r2SCAN predicts that a Zn atom (bonded to 4 O; 3.00 Å from the defect) at an O vacancy (charge 0; the missing O was bonded to 1 Ga and 2 Zn; nearest metals Ga at 1.6 Å, Zn at 1.6 Å, Zn at 2.8 Å, Zn at 3.0 Å and Zn at 3.3 Å) in amorphous In-Ga-Zn oxide (In:Ga:Zn = 2:1:1) (remark: such values missed their lab check; a learned potential made the glass) has a ⁶⁷Zn quadrupolar coupling constant C_Q of -20.0 MHz and an EFG tensor asymmetry of 0.74.
optB88-vdW//r²SCAN+rVV10 gives the reaction [C2H3O2]* + MoO2Cl2 → Cl* + [C2H3O2]MoO2Cl* at a full inhibitor layer of acetic acid (bound by AcOH → C2H3O2* + ½ H2; 6.8 per nm²), less one molecule per cell, on bare Co(0001) (1.47 nm² cell) (remark: not checked against measurements; a lower path may exist; the top may be a constrained point on the way into the layer) a ΔE‡ relative to the separated reactants of -0.86 eV.
B3LYP-D4/C-PCM with no outer waters gives aqueous [In(OH)4]⁻ (tetrahedral, singlet) a smallest In–O bond length to a hydroxido ligand of 2.077 Å and a longest In–O(hydroxide) bond length of 2.085 Å.
LDA on r²SCAN+rVV10 geometries gives a shorted capacitor of tetragonal (P4mm) BaTiO3 (001) between SrO-ended SrRuO3(001) electrodes (17 cation planes thick, ending in TiO2, cubic perovskite SrRuO3 strained to fit the film, abrupt single-domain model, with Zr in place of all the outermost cations at its top interface, polarized away from the top interface) (remark: not checked against measurements; a band edge is near the Fermi level in r2SCAN+rVV10, so carriers may spill into the film) an electric field across the film thickness (negative when opposing the polarisation) of -1.6 MV/cm.
HSE06 on r²SCAN geometries predicts that an O atom (bonded to 2 Ga and 2 Zn; to 2 Ga and 1 Zn without the defect; 3.66 Å from the defect) at an O vacancy (charge +2; the missing O was bonded to 1 Ga and 2 Zn; nearest metals Zn at 1.9 Å, Ga at 2.1 Å, Zn at 2.6 Å, Zn at 2.8 Å and Zn at 3.3 Å) in a-InGaZnO4 (remark: such values missed their lab check; a learned potential made the glass) has a ¹⁷O QCC (C_Q) of 2.60 MHz.
RPBE-D3//r²SCAN+rVV10 gives MoCl5 on free-standing graphene (non-dissociative adsorption, θ = 0.77 nm⁻²) (remark: not checked against measurements) an adsorption energy, defined as E(adsorbate/surface) − E(surface) − E(free adsorbate) of -0.71 eV.
DD-PBE0 on HSE06 geometries gives B on Si's site next to interstitial Mn in diamond cubic Si [Fd-3m] (charge 0, spin 2, about Cs symmetry, nucleus: Si with 4 Si at 2.35 to 2.46 Å and 1 Mn at 2.46 Å, 2.46 Å from the atom with the most spin, mean of 2 alike) (remark: the isotropic part lacks core polarization) a Si-29 contact hyperfine constant of 4.50 MHz and a ²⁹Si anisotropic hyperfine parameter b (with A∥ = a + 2b) of 1.54 MHz.
ωB97X-D3(BJ) predicts that the pre-reaction complex of the gas-phase oxidative addition RhCl(CO) + HI → RhHClI(CO) (S = 1) has an entropy change from the isolated reactants at 298 K and 1 bar of -109.9 J/(mol K), a total Hirshfeld charge of the reactant 1 fragment of -0.18 e and a spin density summed over the first reactant's atoms of 1.88.
PBE0-D3(BJ)//ωB97X-D3(BJ) predicts that the gas-phase dissociative electron attachment e⁻ + Ge(CH2tBu)Cl3 → Ge(CH2tBu)Cl2⁻ + Cl (remark: not checked against measurements) has a reaction threshold energy from thermochemistry at 0 K of 1.18 eV.
r2SCAN gives interstitial O at the Σ5 (310)[001] symmetric tilt grain boundary in fluorite NiSi2 (one solute atom per 0.92 nm²) (remark: not checked against measurements; the fracture surfaces are metastable; the cut leaves faces that lie above the crystal's plain ones) an effect of solute on work of separation, per solute atom, Rice-Wang (positive = cohesion-enhancing, negative = embrittling), ground-state solute site on either fracture surface of -1.17 eV, a change in ideal work of separation per area, solute in its most stable free-surface site on either side of -0.20 J m⁻² and a free-surface segregation energy ΔE_seg^FS in NiSi2, relative to the solute on an interstitial bulk site, for the most stable site on either fracture surface (negative = segregation favored) of -2.90 eV.
r²SCAN+rVV10 gives near-interface V_O, amorphous HfO2 on 1L WSe2 (depth 3.5 Å in a-HfO2 from interface 2, 4-fold Hf-coordinated site, EF = EV(1L-WSe2), O2 molecule as reference) (remark: one site in one model; not converged with the cell's size; not checked against measurements) an E_form(q = +1) of 4.92 eV.
r²SCAN-D4//ωB97X-D3(BJ) predicts that the gas-phase dissociative ionization e⁻ + YH(OEt)2 → YH(OEt)⁺ + OEt + 2 e⁻ (remark: not checked against measurements; a structure keeps a stray imaginary mode) has a reaction threshold energy from thermochemistry at 0 K of 10.31 eV.
optB88-vdW on rev-vdW-DF2 geometries predicts that an ordered monolayer of the thiol C6H6S (R-SH → RS* + ½ H2, R = phenyl) on bare W(110) (remark: not checked against measurements; a small difference, which magnifies errors) has a differential reaction energy per molecule from 3.54 to 4.04 molecules/nm² (negative = favorable) of -1.9 eV and a differential reaction energy per molecule from 4.04 to 4.72 molecules/nm² (negative = favorable) of -2.9 eV.
r2SCAN predicts that MgCu4In [#216] (DFT-r2SCAN optimised crystal structure) has a ρ₀λ product (constant mean free path approximation) of 8.60 ×10⁻¹⁶ Ω m².
rev-vdW-DF2//r²SCAN+rVV10 gives the reaction H* + H* → H2(g) (recombinative desorption) at two bonded surface atoms (Ga-H and As-H) on otherwise clean Al0.5Ga0.5As(110) (1.36 nm² cell) (remark: r2SCAN+rVV10 missed its lab check on barriers; a higher saddle may lie on the way; one random arrangement of the alloy) a barrier height of 1.27 eV and an energy barrier of the reverse surface reaction, from adsorbed products of 1.34 eV.
HSE06 on r²SCAN geometries gives an O atom (bonded to 2 In and 2 Zn at 1.98 to 2.26 Å) in amorphous oxide with a metal composition of In:Ga:Zn = 3:1:2 (defect-free, melt-quenched sample 6) (remark: such values missed their lab check; a learned potential made the glass) a ¹⁷O QCC (C_Q) of -1.96 MHz.
rev-vdW-DF2 predicts that an adsorbed O monomer on the clean (0001) surface of beta-Si3N4 (remark: not checked against measurements; the surface is metastable, as it has a lower form) has a ΔE_ads from the free atom (negative = exothermic) of -4.153 eV.
CCSD(T)//ωB97X-D3(BJ) predicts that the process Si2H3(g) + e⁻ → SiHSiH(g) + H⁺(g) + 2e⁻ (parent molecule: disilenyl radical) (remark: not checked against measurements) has a reaction threshold energy from thermochemistry at 0 K of 15.71 eV.
transition-state theory on rev-vdW-DF2//r²SCAN+rVV10 predicts that tricarbonyl(trimethylenemethane)ruthenium adsorbed on a full inhibitor layer of acetic acid (bound by AcOH + OH* → C2H3O2* + H2O; 4.5 per nm²) on hydroxylated m-ZrO2(-111) with 4.5 bridging OH/nm² (surface cell area 1.33 nm²) (remark: not checked against measurements; with estimated vibrations) has an Arrhenius desorption activation energy of the intact molecule at 250 °C of 0.54 eV, a log10 of the rate coefficient for molecular desorption in s⁻¹ at 150 °C of 11.3 and a log10 of the rate coefficient for molecular desorption in s⁻¹ at 250 °C of 12.6.
rev-vdW-DF2 predicts that N(CH3)2(ads) on HfSi(210) (Si-term., b < c < a) has a minimum bond length from adsorbed-species nitrogen to surface hafnium of 2.06 Å, a longest C-H bond length in the adsorbate of 1.11 Å and a longest C-N bond length in the adsorbate of 1.46 Å.
r2SCAN gives glide on (111) with slip vector 1/6[11-2] in CdTe (cadmium(II) telluride) [#216] (cut through the narrowly spaced double layer, i.e. the glide set) (remark: not checked against measurements) a γus (normal relaxation only) of 503 mJ/m², a normalized displacement at the GSFE curve maximum, with atoms relaxed only normal to the fault plane of 0.5, a maximum restoring stress, relaxation along the plane normal only of 6.31 GPa and a generalized stacking fault energy (GSFE) at the end of the slip path, relaxed only normal to the fault plane of 10.9 mJ/m².
r²SCAN-D4//ωB97X-D3(BJ) predicts that the gas-phase dissociative electron attachment e⁻ + TeH(NHMe) → Te(NHMe)⁻ + H (remark: not checked against measurements) has a reaction threshold energy from thermochemistry at 0 K of 0.97 eV.
r²SCAN+rVV10 predicts that a free-standing (0001) film of 6 cation layers cut from hexagonal (P-3m1) La2O3 (hkl relative to a 3.9 Å × 3.9 Å × 6.1 Å cell, unpassivated) (remark: not checked against measurements) has a layer-averaged cation Bader charge (cation layer 1 from the surface, mean of top and bottom) of 2.08 e, a layer-averaged cation Bader charge (cation layer 2 from the surface, mean of top and bottom) of 2.08 e and a layer-averaged cation Bader charge (cation layer 3 from the surface, mean of top and bottom) of 2.08 e.
HSE06 on r²SCAN geometries predicts that an O atom (bonded to 4 In; 3.50 Å from the defect) at interstitial H (charge +1; as a hydroxyl; nearest metals In at 2.6 Å, In at 2.7 Å, In at 2.8 Å, In at 2.9 Å and In at 3.1 Å) in a-In2O3 (remark: such values missed their lab check; a learned potential made the glass) has a ¹⁷O QCC (C_Q) of -1.99 MHz.